ordered Mg$_{2}$Sn$_{0.75}$Ge$_{0.25}$ [Pm$\bar{3}$m] by r²SCAN => bulk over shear modulus 1.23, longitudinal sound speed 5.35 km/s, transverse sound speed 3.34 km/s, mean sound speed 3.68 km/s, Debye temperature 376 K, minimum lattice thermal conductivity 0.79 W/(m K)
TlLi$_{2}$NaBr$_{6}$ [R3] by r2SCAN+rVV10 => energy above hull 19 meV/atom, cohesive energy 2.83 eV/atom, density 4.53 g/cm³, formation energy with spin-orbit coupling -1.257 eV/atom